Formula & Space group & Case & Method & Remark & Result \\
\hline
monoclinic ZnSiAsSb & Cc & - & r2SCAN meta-GGA & - & ρ 4.955 g/cm³; nearest-neighbor distance averaged over all atoms 2.450 Å; a-axis length 8.258 Å; b 8.260 Å; c 6.990 Å; lattice parameter β (conventional cell) 125.3 deg \\
tetragonal AgMn$_{2}$GaSe$_{4}$ & I$\bar{4}$2m & - & r2SCAN meta-GGA & not the ground state & ρ 4.972 g/cm³; nearest-neighbor distance averaged over all atoms 2.480 Å; a-axis length 5.973 Å; c 11.30 Å; average nearest-neighbor distance at the 4-coordinate Mn site 2.546 Å \\
cubic VFeCoGa & F$\bar{4}$3m & ε$_{biax}$ = +1.6% in the (001) plane & r2SCAN meta-GGA & doubtful & ρ 8.360 g/cm³; nearest-neighbor distance averaged over all atoms 2.477 Å; distance from gallium to the closest atom in its first coordination shell 2.477 Å; distance from gallium to the furthest atom in its first coordination sphere 2.477 Å; (001) out-of-plane strain -2.465 % \\
monoclinic SnW$_{2}$Se$_{6}$ & C2/m & - & rVV10 & - & ρ 7.422 g/cm³; nearest-neighbor distance averaged over all atoms 2.638 Å; a-axis length 13.21 Å; b 3.483 Å; c 10.56 Å; lattice parameter β (conventional cell) 117.8 deg \\
cubic KNaBaSn & F$\bar{4}$3m & - & r2SCAN meta-GGA & - & ρ 3.702 g/cm³; nearest-neighbor distance averaged over all atoms 3.592 Å; a-axis length 8.295 Å; average nearest-neighbor distance at the 8-coordinate Ba site 3.592 Å \\
In2GaAsBi2 & Imm2 & - & r2SCAN meta-GGA & - & ρ 6.707 g/cm³; nearest-neighbor distance averaged over all atoms 2.660 Å; a-axis length 4.496 Å; b 13.62 Å; c 6.405 Å; average nearest-neighbor distance at the 4-coordinate Bi site 2.857 Å \\
tetragonal CdSc$_{3}$Ag$_{2}$ & P4/mmm & - & r2SCAN meta-GGA & - & ρ 6.232 g/cm³; nearest-neighbor distance averaged over all atoms 2.966 Å; a-axis length 3.427 Å; c 10.50 Å; average nearest-neighbor distance at the 14-coordinate Cd site 3.225 Å \\
rhombohedral CaSb$_{2}$SnO$_{6}$ & R3 & - & GGA-PBEsol & - & ρ 5.274 g/cm³; nearest-neighbor distance averaged over all atoms 2.055 Å; a-axis length 5.916 Å; c 15.53 Å; average nearest-neighbor distance at the 6-coordinate Sn site 2.102 Å \\
tetragonal ZrHfCN & I$\bar{4}$m2 & - & r2SCAN meta-GGA & - & ρ 9.975 g/cm³; nearest-neighbor distance averaged over all atoms 2.295 Å; a-axis length 4.610 Å; c 9.264 Å; average nearest-neighbor distance at the 6-coordinate Zr site 2.309 Å \\
trigonal ZrV$_{5}$O$_{3}$ & P31m & - & r2SCAN meta-GGA & - & ρ 6.403 g/cm³; nearest-neighbor distance averaged over all atoms 2.061 Å; a-axis length 4.811 Å; c 5.097 Å; average distance from the V site to its first coordination shell 2.590 Å \\
monoclinic K$_{2}$ThIBr$_{5}$ & Cm & - & r2SCAN+D3(BJ) & - & ρ 3.730 g/cm³; nearest-neighbor distance averaged over all atoms 2.961 Å; a-axis length 8.195 Å; b 13.93 Å; c 6.540 Å; lattice parameter β (conventional cell) 94.08 deg \\
NaGaSTe & P-3m1 & - & r2SCAN+D3(BJ) & - & ρ 4.006 g/cm³; nearest-neighbor distance averaged over all atoms 2.690 Å; a-axis length 3.526 Å; c 19.43 Å; average nearest-neighbor distance at the 4-coordinate Na site 3.088 Å \\